Fe (Fm-3m) (+1.6% biaxial strain in the (001) plane, other dimensions held) was studied in LDA (remark: doubtful), where its near-Fermi-level density of states (DOS, window half-width ≈ 0.2 eV) equals 1.659 states/eV per atom and its average band velocity magnitude at EF equals 3.858 10⁵ m/s.
Within PBEsol, CdAl2SiO6 (P-6m2) is found to have a near-Fermi-level density of states (DOS, window half-width ≈ 0.2 eV) of 0.060 states/eV per atom.
Within r2SCAN+D3(BJ), Sr2CuO2Br2 (I4/mmm) is found to have a near-Fermi-level density of states (DOS, window half-width ≈ 0.2 eV) of 0.121 states/eV per atom.
Within LDA, tungsten diarsenide (WAs2) (P6222) is found to have a near-Fermi-level density of states (DOS, window half-width ≈ 0.2 eV) of 0.507 states/eV per atom.
CuSnO2 (Imma) was studied in PBE+D3(BJ), where its near-Fermi-level density of states (DOS, window half-width ≈ 0.2 eV) equals 0.430 states/eV per atom, its electron spin polarization in an energy window around EF equals 8.83 % and its maximum spin magnetic moment on a single atom equals 0.390 μ_B.
Within PBE, Li2PdIn (F-43m) ([111] axis strained uniaxially by +2.25%) is found to have a near-Fermi-level density of states (DOS, window half-width ≈ 0.2 eV) of 0.371 states/eV per atom and an average band velocity magnitude at EF of 8.839 10⁵ m/s.
Pb2RuTiO6 (I4/m) was studied in r2SCAN, where its near-Fermi-level density of states (DOS, window half-width ≈ 0.2 eV) equals 0.230 states/eV per atom, its electron spin polarization in an energy window around EF equals -100 % and its maximum spin magnetic moment on a single atom equals 1.439 μ_B.
Within PW91, HfZrN2 (P4/nmm) (+2% biaxial strain in the (001) plane) is found to have a near-Fermi-level density of states (DOS, window half-width ≈ 0.2 eV) of 0.321 states/eV per atom.
Within PBE, Mg2PbPBr3 (P4/mmm) is found to have a near-Fermi-level density of states (DOS, window half-width ≈ 0.2 eV) of 0.120 states/eV per atom.
Ta2Nb2WC5 (R-3m) was studied in PBE, where its near-Fermi-level density of states (DOS, window half-width ≈ 0.2 eV) equals 0.371 states/eV per atom.
Within vdW-DF-C09, GeBiSbSe4 (R3m) is found to have a near-Fermi-level density of states (DOS, window half-width ≈ 0.2 eV) of 0.357 states/eV per atom.
Within LDA, Zr2TaNbN4 (Pmm2) (-1% isotropic strain within the (001) plane) is found to have a near-Fermi-level density of states (DOS, window half-width ≈ 0.2 eV) of 0.323 states/eV per atom.
Within PBE, KSbCrO3 (Imm2) is found to have a near-Fermi-level density of states (DOS, window half-width ≈ 0.2 eV) of 0.289 states/eV per atom, an electron spin polarization in an energy window around EF of 9.91 % and a maximum spin magnetic moment on a single atom of 3.048 μ_B.
Within PBEsol, ordered Zr0.5Ti0.5N (R-3m) is found to have a near-Fermi-level density of states (DOS, window half-width ≈ 0.2 eV) of 0.388 states/eV per atom, an average band velocity magnitude at EF of 6.795 10⁵ m/s and an energy difference ΔE with respect to the P-6m2 phase of -84.27 meV atom⁻¹.
Within r2SCAN, NbPBr (P-6m2) (remark: doubtful) is found to have a near-Fermi-level density of states (DOS, window half-width ≈ 0.2 eV) of 0.394 states/eV per atom.
Ti3Co3Ge2Si (P-6) (+3% (10-10) biaxial strain, out-of-plane dimension fixed) was studied in PBE, where its near-Fermi-level density of states (DOS, window half-width ≈ 0.2 eV) equals 0.785 states/eV per atom, its electron spin polarization in an energy window around EF equals 8.15 %, its maximum spin magnetic moment on a single atom equals 0.225 μ_B and its avg. in-plane stress (+ = tension) equals 10.49 GPa.
Pt2Ni2GeSi3 (Pm) was studied in PBE, where its near-Fermi-level density of states (DOS, window half-width ≈ 0.2 eV) equals 0.242 states/eV per atom.
A sheet of Sn2SeTe (on the lattice of Ge2SeTe) was studied in rev-vdW-DF2 (remark: doubtful: the cells may differ in a second way, such as a distortion that only some of them made, so their differences needn't come from the stated change), where its near-Fermi-level density of states (DOS, window half-width ≈ 0.2 eV) equals 0.139 states/eV per atom.
TiW (Cmmm) ([001] axis strained uniaxially by +1.2%) was studied in PBEsol+SOC, where its near-Fermi-level density of states (DOS, window half-width ≈ 0.2 eV) equals 1.412 states/eV per atom and its average band velocity magnitude at EF equals 3.815 10⁵ m/s.
Ba2TiMoS6 (P-3m1) was studied in LDA, where its near-Fermi-level density of states (DOS, window half-width ≈ 0.2 eV) equals 0.467 states/eV per atom.
SrGa2 (P6/mmm) (-0.8% uniaxial strain along [1-100]) was studied in r2SCAN, where its near-Fermi-level density of states (DOS, window half-width ≈ 0.2 eV) equals 0.380 states/eV per atom, its average band velocity magnitude at EF equals 6.129 10⁵ m/s, its energy difference ΔE with respect to the unstrained lattice equals 0.647 meV atom⁻¹ and its σ_uniaxial (tensile > 0) equals -0.986 GPa.
TiMoSi2 (P21/m) ([001] axis strained uniaxially by -3.6%) was studied in PBE, where its near-Fermi-level density of states (DOS, window half-width ≈ 0.2 eV) equals 0.420 states/eV per atom.
WTiCN (P2/m) was studied in TPSS, where its near-Fermi-level density of states (DOS, window half-width ≈ 0.2 eV) equals 0.512 states/eV per atom.
Within PBE, ZrMo2Nb2N5 (Imm2) is found to have a near-Fermi-level density of states (DOS, window half-width ≈ 0.2 eV) of 0.417 states/eV per atom.
Within PBE+D3(BJ), CaZn2 (P6/mmm) (+2% biaxial strain in the (0001) plane, other dimensions held) is found to have a near-Fermi-level density of states (DOS, window half-width ≈ 0.2 eV) of 0.683 states/eV per atom and an average band velocity magnitude at EF of 5.957 10⁵ m/s.
Within PBE, beta-LiPb (Pm-3m) (-3.6% uniaxial strain along [110], other dimensions held) is found to have a near-Fermi-level density of states (DOS, window half-width ≈ 0.2 eV) of 0.334 states/eV per atom and an average band velocity magnitude at EF of 13.94 10⁵ m/s.
TaNb2CO2 (Cm) ([010] axis strained uniaxially by +1%) was studied in PBE, where its near-Fermi-level density of states (DOS, window half-width ≈ 0.2 eV) equals 0.519 states/eV per atom, its energy difference ΔE with respect to the unstrained lattice equals 1.051 meV atom⁻¹ and its σ_uniaxial (tensile > 0) equals 3.208 GPa.
antimony (Sb) (Im-3m) was studied in PBE, where its near-Fermi-level density of states (DOS, window half-width ≈ 0.2 eV) equals 0.641 states/eV per atom and its average band velocity magnitude at EF equals 14.00 10⁵ m/s.
Within r2SCAN, hexagonal close-packed lithium is found to have a near-Fermi-level density of states (DOS, window half-width ≈ 0.2 eV) of 0.454 states/eV per atom.
Hf2TiNiSi4 (Pm) was studied in TPSS, where its near-Fermi-level density of states (DOS, window half-width ≈ 0.2 eV) equals 0.551 states/eV per atom.
In3GaBi4 (Cm) was studied in PBE (remark: doubtful), where its near-Fermi-level density of states (DOS, window half-width ≈ 0.2 eV) equals 0.106 states/eV per atom.
Pb5C4Ge (R3m) was studied in rev-vdW-DF2, where its near-Fermi-level density of states (DOS, window half-width ≈ 0.2 eV) equals 0.201 states/eV per atom.